NO/α-quartz SiO2(0001), geminal silanol density 9.7 nm⁻², molecular adsorption, coverage 0.70 nm⁻² by HSE06-D3//r2SCAN+rVV10 (remark: the same calculation in r2SCAN+rVV10 missed its lab check) => adsorption energy (negative if bound) -0.14 eV